Calculated properties

| crystal | space group | theory | remark | energy of formation [eV per atom] |
|---|---|---|---|---|
| Hf2TaNi | P4/mmm | HSE06 hybrid DFT | doubtful: it includes the strain energy of another functional's geometry | -0.14 |
| La2Y6Ag3Au | I4mm | r2SCAN meta-GGA | - | -0.31 |
| YHf2Rh3 | P4/mmm | DFT-LDA | doubtful: it includes the strain energy of another functional's geometry | -0.84 |
| Nb6TaMo4Ti | Immm | MACE-MPA-0 (machine-learned potential) | - | -0.07 |
| Ga4TeSe2S | P2/m | PET-MAD-S 1.6+D3(BJ) (machine-learned potential) | - | -0.64 |
| Cr2CuAgSbS6 | C2 | HSE06 hybrid DFT | - | -0.56 |
| Ca2BiF | P4/nmm | optB88-vdW | - | -2.22 |
| NbSn2Se6 | C2/m | r²SCAN+D3(BJ) | - | -0.57 |
| TaSnSSe3 | Pm | PET-OMAD-S (machine-learned potential) | doubtful: it includes the strain energy of another functional's geometry | -0.60 |
| MgAgSb | I-4c2 | MACE-MPA-0 (machine-learned potential) | - | -0.23 |
| PtPd2Te6 | R-3 | optPBE-vdW | doubtful: it includes the strain energy of another functional's geometry | -0.31 |
| Mg3PdAl3Sn2 | P-62m | r2SCAN meta-GGA | - | -0.29 |
| NbRu4CuAl4 | Amm2 | GGA-PBEsol | - | -0.57 |
| NbMo3S4Se4 | Cm | HSE06+D3(BJ) | doubtful: it includes the strain energy of another functional's geometry | -0.94 |
| Pd3Tl2Se2 | R-3m | r2SCAN meta-GGA | - | -0.40 |
| Ti3Zn3N | Fd-3m | DFT-LDA | doubtful: it includes the strain energy of another functional's geometry | -0.87 |